Computed values

RPBE//r2SCAN+rVV10 predicts that the etch step (*O)2SiF2 + HF(g) → (*O)SiF3 + *OH (HF breaking the Si-O back bond; once the site has reacted with 1 HF) on hydroxylated α-cristobalite SiO2(101) with 4.9 single silanols per nm² (1.63 nm^2 surface supercell) (remark: r2SCAN+rVV10 missed its lab check on barriers; a higher saddle may lie on the way) has an activation barrier (from the adsorbed state) of 1.59 eV, a transition-state energy (relative to the separated reactants) of 1.24 eV and a reverse barrier of 1.20 eV. r2SCAN+rVV10 predicts that the etch step (*Si)GeH2F + HCl(g) → *SiH + GeH2ClF(g) (HCl breaking the last Ge-Si back bond) on Si(111):H (1 H per top Si) (supercell cross-section 1.15 nm²) (remark: this method missed its lab check on barriers) has an activation barrier (from the adsorbed state) of 1.48 eV, a transition-state energy (relative to the separated reactants) of 1.17 eV and a reverse barrier (from the adsorbed products) of 1.62 eV. r2SCAN+rVV10 gives the reaction SiH2Cl2(g) → SiHCl2* + H* (dissociative adsorption) at the two atoms of one dimer (bare Si and bare Si) on clean Si0.5Ge0.5(001)-(2×1) surface (periodic surface cell, 2.46 nm²) (remark: this method missed its lab check on barriers; one random arrangement of the alloy) an activation barrier (from the adsorbed state) of 0.18 eV, a transition-state energy (relative to the separated reactants) of -0.22 eV, a reverse barrier of 2.12 eV and an overall barrier (largest rise from any state to a later one) of 0.18 eV. ωB97M-V//r2SCAN+rVV10 predicts that the reaction PhSH → SPh* + H* (by S-H scission; PhSH = benzenethiol) on a-Al2O3 with a surface OH coverage of 7.2 per nm² (simulation cell cross-section 1.11 nm²) (remark: r2SCAN+rVV10 missed its lab check on barriers; one patch of a glass that a learned potential made; the slab has a lower form) has an activation barrier (from the adsorbed state) of 0.90 eV and a transition-state energy (relative to the separated reactants) of -0.23 eV. RPBE//r2SCAN+rVV10 predicts that the reaction Hf-N-H* + AlCl3 → Hf-N-AlCl2* + HCl (next cycle's ligand exchange; following N-H* + HfCl4 → N-HfCl3* + HCl and then N-HfCl3* + NH3 → N-HfCl2(NH2)* + HCl and then N-HfCl2(NH2)* + NH3 → N-HfCl(NH2)2* + HCl and then N-HfCl(NH2)2* + NH3 → N-Hf(NH2)3* + HCl; the grafted Hf is bonded to one N and two NH2 of the surface) on β-Si3N4(0001) substrate with reactive-site densities of 6.0 NH2/nm² and 6.0 NH/nm² (periodic surface cell, 1.50 nm²) (remark: r2SCAN+rVV10 missed its lab check on barriers; the saddle may be that of another motion) has an activation barrier (from the adsorbed state) of 0.91 eV, a transition-state energy (relative to the separated reactants) of -1.02 eV, a reverse barrier (from an intermediate) of 0.56 eV and an overall barrier (largest rise from any state to a later one, desorption included) of 0.99 eV. optB88-vdW//r2SCAN+rVV10 predicts that the reaction Ru(dmpd)2 → Ru(dmpd)* + dmpd* (Ru(dmpd)2 = bis(2,4-dimethylpentadienyl)ruthenium) on amorphous HfO2 with 6.7 OH per nm² (1.19 nm² cell) (remark: r2SCAN+rVV10 missed its lab check on barriers; a lower path may exist; crowded by its periodic images; one patch of a glass that a learned potential made; other bonds change too; the saddle may be that of another motion) has an activation barrier (from the adsorbed state) of 2.91 eV and a transition-state energy (relative to the separated reactants) of 1.32 eV. r2SCAN+rVV10 gives the reaction Mo(NMe2)4 → C8H23MoN4* + H* (by C-H scission, on the surface's metal atoms; Mo(NMe2)4 = tetrakis(dimethylamido)molybdenum) at a full inhibitor layer of butanethiol (bound by BuSH → C4H9S* + ½ H2; 5.6 per nm²), less one molecule per cell, on bare TiN(100) (1.78 nm² cell) (remark: not checked against measurements; from a constrained structure, not a true saddle; its electronic state is in doubt; the inhibitors move aside, over an unknown barrier; the reference layer relaxed to a lower form) an activation barrier (from the adsorbed state) of 3.84 eV. RPBE//r2SCAN+rVV10 predicts that the reaction Si(nBu)(OH)3 → C4H11O3Si* + H* (by C-H scission; Si(nBu)(OH)3 = butyltrihydroxysilane) on Ru (0001), bare (simulation cell cross-section 1.01 nm²) (remark: r2SCAN+rVV10 missed its lab check on barriers; crowded by its periodic images) has an activation barrier (from the adsorbed state) of 1.01 eV and a transition-state energy (relative to the separated reactants) of 1.25 eV.